Simulation summary

cubic BiLi₃ [Fm-3m, #225] (biaxial ε_∥ = -1.2%, (001) plane) was studied in PBE+D3(BJ), where its volume equals 17.1 Å³/atom.

Within PBEsol, PdPtRb₄ [R-3m, #166] (remark: doubtful) is found to have a mean electron mass of 0.55 m_e.

Within PET-MAD-S 1.6 (machine-learned potential), ScGaN2 [R-3m] is found to have a volume of 10.3 Å³/atom.

Mn₂Lu₂SrO₇ [C2/m, #12] was studied in PBE+U, where its lattice constant a equals 5.562 Å, its lattice constant b equals 19.31 Å, its lattice constant c equals 5.499 Å and its β of the conventional cell equals 90.00 °.

Within r2SCAN, NbTaLi₂O₆ [Fm-3m, #225] (at p = 7.5 GPa) (remark: doubtful) is found to have a mean electron mass of 0.42 m_e.

Within r2SCAN, AgSn2SbBr8 [P4mm] is found to have a computed band gap of 0.00 eV.

Within GLLB-SC, NbY₃O₇ [Cmmm, #65] is found to have a hole mass (harmonic mean over directions) of 1.658 m_e.

W₇Ta [P2/m, #10] (uniaxially strained by -2.25% along [001], zero transverse strain) was studied in PET-OMat-S (machine-learned potential), where its energy relative to the unstrained cell equals 12.37 meV/atom and its uniaxial stress, positive in tension equals -11.04 GPa.